With GGA-PBEsol, we obtain for TaRuCoAl in P4mm a ΔH_f of -0.50 eV per atom.
Calculations on TiSn3O8 in Pmmm with MACE-MPA-0 (machine-learned potential) yield a ΔH_f of -1.91 eV per atom.
Calculations on In2AsSb in P3m1 with PBE+D3 yield a ΔH_f of -0.16 eV per atom.
Calculations on Pb3SnTi2O9 in P4mm with LDA (remark: doubtful: it includes the strain energy of another functional's geometry) yield a ΔH_f of -2.30 eV per atom.